Computed values

At the r²SCAN+rVV10 level, the reaction O-H* + WF6 → O-WF5* + HF on amorphous Al₂O₃ film surface with an areal OH density of 7.2/nm² (cell footprint 1.11 nm²) (remark: not checked against measurements; one patch of a glass that a learned potential made; other bonds change too; the slab has a lower form) shows a reaction energy (from the separated reactants to the adsorbed products) of -1.02 eV, a reaction energy (from the separated reactants to the separated products) of -0.23 eV and a desorption energy of the gaseous product of 0.79 eV.

At the optB88-vdW//r²SCAN+rVV10 level, tetrakis(dimethylamido)hafnium adsorbed on a full inhibitor layer of trimethoxy(propyl)silane (bound by Si(nPr)(OMe)3 → SiC6H15O3* + ½ H2; 1.9 per nm²) on clean Ru(0001) surface (cell footprint 1.57 nm²) (remark: not checked against measurements) shows a molecular adsorption energy (negative if bound) of -0.96 eV.

According to r²SCAN+rVV10//rev-vdW-DF2, the elementary step MoOF₄* + * → MoOF₃* + F* on Mo(111) (remark: the same calculation in rev-vdW-DF2 missed its lab check; it probably has a faster way to split) has an activation barrier from the adsorbed reactant of 0.04 eV and an energy of the transition state relative to the gas-phase reactant of -5.37 eV.

At the r²SCAN-D4/SMD//B3LYP-D4 level, the aqueous transformation of the reactants HF and Zn(OH)(OIn(OH)₂(H₂O))(H₂O)₂ into the products InF(OH)₂(H₂O) and Zn(OH)₂(H₂O)₂ (un-ionized molecules at 1 M in pure water, without explicit solvation) (remark: checked against only a few measurements; the continuum hydrates HF too weakly) shows a Gibbs energy of reaction at 25 °C of 21.6 kJ/mol.